Computed values

[HSE06-D3(BJ)//r2SCAN+rVV10] hydrogen-passivated (2×1) reconstruction of the silicon (001) surface, outside the reaction site, reaction CH3* + H* → CH4(g) (recombinative desorption) at neighbouring atoms of two dimers in one row (Si-CH3 and Si-H), 2.36 nm² supercell (remark: not checked against measurements; a state with two lone dangling bonds may have a lower, spin-polarized form): reaction energy to the separated products = 2.10 eV, reaction energy to the adsorbed products, before desorption = 1.97 eV, E_des (product) = 0.14 eV
[HSE06-D3(BJ)//r2SCAN+rVV10] SiO2 (amorphous, dried, strained exposed Si, 1.4 free OH/nm²), reaction [C6H5N]H* + HfCl4 → [C6H5N]HfCl3* + HCl at a full inhibitor layer of aniline (bound by aniline → C6H6N* + H*; 1.4 per nm²), less one molecule per cell,, surface cell area 1.45 nm² (remark: not checked against measurements; one patch of a glass that a learned potential made; the slab has a lower form): ΔE_rxn (separated reactants → adsorbed products) = -0.14 eV, ΔE_rxn (separated reactants → separated products) = 0.31 eV
[optB88-vdW//rev-vdW-DF2] loss of one H atom from adsorbed C2H4 to the surface, forming CH2CH* and H*, on Si-terminated MoSi2(112) in the tetragonal phase (remark: not checked against measurements): reaction energy relative to isolated adsorbed species, without coadsorbate interactions = 0.11 eV
[optB88-vdW//r2SCAN+rVV10] bare W(110) slab, reaction Zr(NMe2)4 → Zr(NMe2)3* + NMe2* (Zr(NMe2)4 = tetrakis(dimethylamido)zirconium) at a full inhibitor layer of acetic acid (bound by AcOH → C2H3O2* + ½ H2; 7.4 per nm²), less one molecule per cell,, surface cell area 1.48 nm² (remark: not checked against measurements; the inhibitors move aside, over an unknown barrier): ΔE_rxn (separated reactants → adsorbed products) = 1.08 eV
[r2SCAN+rVV10//rev-vdW-DF2] reaction Al(N(CH3)2)2* → Al(N(CH3)2)* + N(CH3)2* on Al-terminated RuAl(100) (remark: this method puts whole depositions too far uphill): reaction energy relative to isolated adsorbed species, without coadsorbate interactions = 0.81 eV
[optB88-vdW//rev-vdW-DF2] CCO* → CO* + C* on Ni(111) (remark: not checked against measurements): reaction energy relative to isolated adsorbed species, without coadsorbate interactions = -0.22 eV
[r2SCAN+rVV10] amorphous Si3N4 film surface with NH2 and NH site densities of 4.3 and 4.3 nm⁻², respectively, reaction N-H* + TiI4 → N-TiI3* + HI, surface cell area 1.16 nm² (remark: not checked against measurements; its edge-sharing tetrahedra may be unusually reactive; one patch of a glass that a learned potential made; other bonds change too; the adsorbed by-product has given its proton to another atom; the slab has a lower form): ΔE_rxn (separated reactants → adsorbed products) = -1.56 eV, byproduct desorption energy, E_des = 1.02 eV
[HSE06-D3(BJ)//r2SCAN+rVV10] hydroxylated monoclinic ZrO2(-111) with 4.5 bridging OH nm⁻², reaction O-H* + HfCl4 → O-HfCl3* + HCl at a full inhibitor layer of butanal (bound by butanal + H* → C4H9O*; 3.0 per nm²), less one molecule per cell,, surface cell area 1.33 nm² (remark: not checked against measurements): ΔE_rxn (separated reactants → separated products) = -1.91 eV